{"formula": "rhombohedral LiNaTa2O6", "sg": "R3", "xc": "SevenNet-l3i5 (machine-learned potential)", "lowest optical phonon at the zone centre (negative if imaginary) [cm⁻¹]": 116.2}
{"formula": "Bi5GaSe4Te5", "sg": "P3m1", "xc": "HSE06@PBE", "computed smallest direct gap [eV]": 0.917}
{"formula": "TiVSi4", "sg": "Amm2", "case": "-1.2% biaxial strain in the (010) plane", "xc": "DFT-r2SCAN", "computed band gap [eV]": 0.0}
{"formula": "cubic Zn6SnO8", "sg": "Fm-3m", "xc": "PBE+U", "bulk modulus [GPa]": 136}
{"formula": "tetragonal MgZn5O6", "sg": "P-4m2", "xc": "DFT-PBE", "lattice constant a [Å]": 3.278, "lattice constant c [Å]": 13.80, "density [g/cm³]": 5.008, "mean distance to the nearest neighbour [Å]": 2.000}
{"formula": "tetragonal ZrTiO4", "sg": "I-4m2", "case": "(001)-plane biaxial strain: +2%", "xc": "rigid-ion Morse (force field)", "volume [Å³/atom]": 13}
{"formula": "GaAl2PAs2", "sg": "Cm", "case": "-2.25% biaxial strain in the (001) plane", "xc": "AM05", "computed band gap [eV]": 1.2}
{"formula": "trigonal LiZnAlF6", "sg": "P-31c", "xc": "SevenNet-0 (machine-learned potential)", "volume [Å³/atom]": 10}
{"formula": "Sb2SeTe2", "case": "sheet", "xc": "HSE06@PBE", "remark": "doubtful", "ionization energy [eV]": 5.0}
{"formula": "Nb2S5", "sg": "I4/mmm", "xc": "DFT-PBE", "computed band gap [eV]": 0.0}
{"formula": "Bi-IV", "case": "(001)-plane biaxial strain: -1.6%", "xc": "DFT-PBEsol", "longest distance from Bi to its first shell of neighbours [Å]": 3.639, "strain normal to the (001) plane [%]": 1.575}
{"formula": "trigonal Se", "sg": "P3121", "case": "(0001)-plane biaxial strain: +1%", "xc": "PBE+D3(BJ)", "lowest optical phonon at the zone centre (negative if imaginary) [cm⁻¹]": 122.9}